monoclinic Ga2Al3P5 (Cm), on the lattice of Ga2Al3As5; DFT-HSE06; average nearest-neighbor distance: 2.456 Å; average distance from the P site to its 4 nearest neighbors: 2.458 Å